CH3NCH2 adsorbate on a Sc/Si-terminated ScSi(010) slab (bulk axes c < a < b)
functional: RPBE//rev-vdW-DF2
remark: the same calculation in rev-vdW-DF2 missed its lab check on binding energies; the program warned about an electronic state
harmonic free energy of adsorption at 10 Pa and 200 °C: 0.14 eV
harmonic free energy of adsorption at 10 Pa and 300 °C: 0.39 eV
harmonic free energy of adsorption at 10 Pa and 400 °C: 0.64 eV

dissociation of adsorbed SiCl2F2 into SiClF2* and Cl* on Si-terminated t-WSi2(112) (tetragonal)
functional: harmonic transition-state theory on rev-vdW-DF2
remark: this method missed its lab check on barriers; the saddle is mainly another motion than the bond's breaking
log10 of the forward rate coefficient in s⁻¹ at 200 °C: 8.1
log10 of the forward rate coefficient in s⁻¹ at 300 °C: 8.7
log10 of the forward rate coefficient in s⁻¹ at 400 °C: 9.2
log10 of the reverse rate coefficient in s⁻¹ per surface site at 300 °C, for unit coverages of the reacting species: -2.9
common logarithm of the reaction probability per molecule striking the surface from the gas at 300 °C: -4.8

gas-phase reaction SiHMe3 + H2O → SiMe3(OH) + H2
functional: transition-state theory on ωB97M-V//PBE0-D3(BJ)
remark: not checked against measurements; the barrier from the reactants' complex may be much higher
log10 of the pseudo-first-order rate constant in s⁻¹ at 100 Pa of co-reactant and 200 °C: -14.3
log10 of the pseudo-first-order rate constant in s⁻¹ at 100 Pa of co-reactant and 300 °C: -11.3
log10 of the pseudo-first-order rate constant in s⁻¹ at 100 Pa of co-reactant and 400 °C: -9.2

amorphous InGaZnO4, Ga atom (bonded to 4 O; 3.42 Å from the defect) at an O vacancy holding one H (charge -1; as H on metal; the missing O was bonded to 1 In and 3 Zn; nearest metals In at 1.4 Å, Zn at 2.2 Å, Zn at 2.4 Å, Zn at 3.0 Å and In at 3.2 Å)
functional: HSE06 on r2SCAN geometries
remark: such values missed their lab check; a learned potential made the glass; metals trap two of the electrons, and in HSE06 such forms are almost never as stable as charge +1; includes a lasting rearrangement of the glass
C_Q(⁷¹Ga): 9.7 MHz

wurtzite Al0.75Sc0.25N:Zr with 6.25% cation-site substitution and 2.08% of cation sites vacant for charge compensation, (0001) film, -2% biaxial strain, one Al32Sc12Zr3N48 SQS
functional: r2SCAN+rVV10
remark: not checked against measurements
a-axis lattice parameter: 3.210 Å
unit-cell parameter c: 5.044 Å

CH2CNHCH2* dissociation to CH2CNHCH* + H* at the (0001) surface of cobalt
functional: harmonic transition-state theory on r2SCAN+rVV10//rev-vdW-DF2
remark: the same calculation in rev-vdW-DF2 missed its lab check on barriers
log10 of the forward rate coefficient in s⁻¹ at 200 °C: 9.4
log10 of the forward rate coefficient in s⁻¹ at 300 °C: 10.1
log10 of the forward rate coefficient in s⁻¹ at 400 °C: 10.5
log10 of the reverse rate coefficient in s⁻¹ per surface site at 300 °C, for unit coverages of the reacting species: 8.0

NbAl3 in I4/mmm, No. 139, interstitial O (O_i) diffusion, highest saddle point for diffusion in the (001) plane, O coordinated by 3 Al
functional: r2SCAN meta-GGA
lower local-mode energy ħω_⊥ of oxygen transverse to the path (frozen host): 46 meV
higher vibrational energy ħω of O perpendicular to the migration path (host atoms fixed): 90 meV

β-Si3N4 in P63/m, S on N's site, on the N site with 3 Si neighbours at a mean 1.74 Å, net spin 1 μB at charge -2 and 0 μB at charge -3, in a metastable form at charge -3
functional: DD-r2SCAN
remark: it has rearranged away from the named sites; one charge is never the lowest (negative U); such barriers missed their lab check, and real ones can be far lower
classical activation energy for electron capture at charge -2, from the CC diagram: 0.17 eV
Marcus activation energy for electron capture by the defect in charge state -2: 0.09 eV